Calculated properties

| Compound | Space group | Functional | Cell volume per atom [Å^3/atom] |
|---|---|---|---|
| monoclinic Cd₅Ge₃O₈ | Cm, #8 | rVV10 | 17.3 |
| hexagonal ordered Ta₀.₅Nb₀.₅N | P6̄m2, #187 | LDA | 10.5 |